Zr2Pd4ZnAl (space group P-3m1)
functional: DFT (r2SCAN)
density: 8.545 g/cm³
mean distance to the nearest neighbour: 2.643 Å
lattice constant a: 4.281 Å
lattice constant c: 8.575 Å
mean distance from the Pd site to its 11 nearest neighbours: 2.782 Å

Hf2ZrCo3Zn3In3 (space group Imm2)
functional: DFT (PBEsol)
bulk modulus: 141 GPa

barium dioxide (space group Cmcm), [010] axis strained uniaxially by -2.4%
functional: DFT (PBEsol)
remark: doubtful
lattice constant a: 6.077 Å
lattice constant b: 7.534 Å
mean transverse strain: 0.665 %

ordered Ge0.1Sn0.9 (space group R3m)
functional: GFN1-xTB (tight binding)
volume: 33.1 Å³ per atom

Sn4AsI2Br3 (space group C2/m)
functional: evGW0@PBEsol
calculated band gap: 0.85 eV

BeMg3Te2S2 (space group Cm)
functional: WC
remark: doubtful: it includes the strain energy of another functional's geometry
formation energy: -0.93 eV per atom

CaMgIn (space group P4/nmm), at 2 GPa
functional: DFT (r2SCAN)
remark: without LO-TO splitting
highest zone-center phonon frequency: 254 cm⁻¹

δ-TaNO
functional: DFT (r2SCAN)
energy relative to the P21/c structure: 68.68 meV/atom

FeNi2Te4 (space group C2/m)
functional: WC
density of states within about 0.2 eV of the Fermi level: 0.853 states/eV per atom

WCoPt (space group Imm2)
functional: PET-OMat-S (machine-learned potential)
bulk modulus: 256 GPa

NaMgTeI (space group P3m1)
functional: PET-OMAD-S (machine-learned potential)
bulk modulus: 22 GPa

CoRu3Sn8 (space group P422)
functional: DFT (PBEsol)
volume: 18.9 Å³ per atom